Q: What does HSE06 give for neutral Pd on the Mg site in Pd9Ti2Mg (space group P4/mmm) (48-atom cell, from the pure elements) (remark: doubtful: it includes the strain energy of another functional's geometry)?
A: The formation energy E_f is 2.30 eV.

Task: estimate the r²SCAN result for a neutral Cu vacancy (site 3 of 3) in LaNi6Cu6 (space group C2/m) (26-atom cell, from the pure elements).
Answer: formation energy E_f 1.09 eV

Task: estimate the PBEsol result for a neutral missing Zr atom (site 1 of 2) in Zr4N5 (space group C2/m) (27-atom cell, N-rich).
Answer: formation energy E_f 3.21 eV

Q: What does LDA give for a neutral missing Ga atom in Ga2Mg (space group Fd-3m) (48-atom cell, Ga-rich) (remark: doubtful: it includes the strain energy of another functional's geometry)?
A: The formation energy E_f is 0.05 eV.

Q: What does PBEsol give for neutral In on the Al site (next to 1 As and 3 P) in ordered In0.5Al0.5P0.5As0.5 (space group Cm) (36-atom cell, from the pure elements)?
A: The formation energy E_f is 0.60 eV.

Task: estimate the r2SCAN+SOC result for a neutral missing Au atom (next to 6 Au and 8 Zn) in Zn3Au4Ni (space group P4/mmm) (32-atom cell, from the pure elements).
Answer: formation energy E_f 0.52 eV

Task: estimate the MACE-MPA-0 (machine-learned potential) result for a neutral Ga interstitial in Ga2PdPt3Y2 (space group P3m1) (32-atom cell, from the pure elements).
Answer: formation energy E_f 0.07 eV

Q: What does r²SCAN give for neutral Ag on the In site (5-fold site) in Sn4In3AgBa2 (space group P-4m2) (30-atom cell, from the pure elements) (remark: doubtful)?
A: The formation energy E_f is -0.27 eV.

Q: What does r²SCAN give for a neutral missing Ga atom (site 3 of 3) in Ga4CoIr3Y2 (space group P-4m2) (30-atom cell, from the pure elements)?
A: The formation energy E_f is 2.01 eV.

Task: estimate the PET-OMat-S (machine-learned potential) result for a neutral missing Al atom (site 1 of 3) in Al9Y2Sr (space group R-3m) (48-atom cell, from the pure elements).
Answer: formation energy E_f 1.31 eV

Q: What does HSE06 give for a neutral missing W atom (next to 4 Mo and 4 W) in MoW2 (space group Cmmm) (24-atom cell, W-rich) (remark: doubtful: it includes the strain energy of another functional's geometry)?
A: The formation energy E_f is 4.27 eV.

Q: What does HSE06+D3(BJ) give for a neutral missing S atom (site 1 of 3) in Pt2HfS3Se3 (space group P3m1) (36-atom cell, from the pure elements) (remark: doubtful: it includes the strain energy of another functional's geometry)?
A: The formation energy E_f is 2.81 eV.